Calculated properties

HfTa2SiC4 (space group P3m1, no. 156) was studied in DFT (r2SCAN), where its atomic volume equals 14 Å³ per atom.

Within DFT (PBEsol), Ga2SeS (space group P2/m, no. 10) is found to have an atomic volume of 21 Å³ per atom.